{"compound": "TiWO4", "space_group": "P21/m", "system": "(100) surface", "method": "DFT (r2SCAN)", "surface energy [J/m²]": 0.8}
{"compound": "tetragonal MoO2", "space_group": "No. 87", "method": "r2SCAN+U", "shear modulus [GPa]": 32, "Young's modulus [GPa]": 89}
{"compound": "BaDy2O4", "space_group": "Pnma", "method": "DFT (r2SCAN)", "remark": "4f moments left out", "magnetic moment [μB per atom]": 0.0}
{"compound": "PbBi2Te2S2", "space_group": "R-3m", "system": "(0001) surface", "method": "r2SCAN+rVV10", "ionization energy [eV]": 5.7}